Calculated properties

When a neutral Te vacancy (next to 3 Pb) in a sheet of PbZnTe2 (36-atom cell) is calculated with PBEsol+D3 (remark: doubtful), the electron affinity is 4.56 eV. When a (100)-oriented surface of tetragonal InAg2BS4 [I-4, No. 82] (11.1-Å-thick slab) is calculated with DFT (r2SCAN), the electron affinity is 3.61 eV. We ran hybrid DFT (HSE06) on a (100)-oriented surface of tetragonal Ag3LiCl4 [I-42m, No. 121] (5.8-Å-thick slab) and found that its electron affinity is 4.04 eV. When a (100)-oriented surface of tetragonal SnCs2Cl2At2 [I4/mmm, No. 139] (5.6-Å-thick slab) is calculated with hybrid DFT (HSE06), the electron affinity is 2.23 eV. When the (100) surface of NaCaClBr2 [Cmcm] (6.2 Å film) is calculated with hybrid DFT (HSE06), the electron affinity is 1.66 eV. We ran rev-vdW-DF2 on a two-dimensional crystal of rhombohedral YHBrI [R3m, No. 160] (3-layer) (remark: doubtful) and found that its electron affinity is 3.55 eV. When a (010)-oriented surface of monoclinic Ba3NF3 [P21/m, No. 11] (10.0-Å-thick slab) is calculated with DFT (r2SCAN), the electron affinity is 0.91 eV. We ran DFT (PBEsol) on a (100)-oriented surface of orthorhombic Cd2OSe [Cmc21, No. 36] (5.6-Å-thick slab) and found that its electron affinity is 4.53 eV. We ran TASK on a (001)-oriented surface of monoclinic Pb4SSe3 [P21/m, No. 11] (12.1-Å-thick slab) and found that its electron affinity is 2.32 eV. When a sheet of Pb4O2SBr2 [C2/m] (1 layer) is calculated with vdW-DF-cx, the electron affinity is 3.70 eV. We ran HSE12s on the (010) surface of Bi2Te2Se [P21/m] (8.7 Å film) (remark: doubtful: the cells may differ in a second way, such as a distortion that only some of them made, so their differences needn't come from the stated change) and found that its electron affinity is 4.70 eV. We ran hybrid DFT (HSE06) on a (110)-oriented surface of tetragonal NbGaO4 [I41md, No. 109] (9.3-Å-thick slab) and found that its electron affinity is 4.83 eV.